Simulation summary

bare bixbyite Y₂O₃(111) surface, reaction YCl3(PEt3)* + 3 H* (on O) → Y vacancy holding 3 H + YCl3(PEt3)(g) at a top Y atom (originally bonded to 5 O), 1.94 nm² surface cell
functional: RPBE//r²SCAN+rVV10
remark: not checked against measurements; a state may be metastable
E_des(etch product): 3.59 eV

(110) facet of CuCl, reaction CuH* → Cu vacancy + CuH(g) at a top Cu atom (originally bonded to 3 Cl), 1.60 nm² surface cell
functional: ωB97M-V//r²SCAN+rVV10
remark: not checked against measurements; the whole slab distorted, so it may not be the real surface
E_des(etch product): 3.33 eV

fluorinated (1̄11) surface of monoclinic ZrO₂ with 18.0 F atoms per nm², reaction Zr(CH3COO)* + 3 F* → Zr vacancy + ZrF3(CH3COO)(g) at a top Zr atom (originally bonded to 6 F; already out on the surface, 6.4 Å from its lattice site), rebuilt surface structure, A_cell = 1.33 nm²
functional: rev-vdW-DF2//r²SCAN+rVV10
remark: not checked against measurements; the surface has many rebuilt forms, and lower ones may exist; the surface is metastable, as it has a lower form
E_des(etch product): 2.56 eV

bare CaO(100), reaction Ca(tfac)2* + 2 H* (on O) → Ca vacancy holding 2 H + Ca(tfac)2(g) (tfac = trifluoroacetylacetonate) at a top Ca atom (originally bonded to 5 O), 1.37 nm² cell
functional: ωB97M-V//r²SCAN+rVV10
remark: not checked against measurements
E_des(etch product): 4.53 eV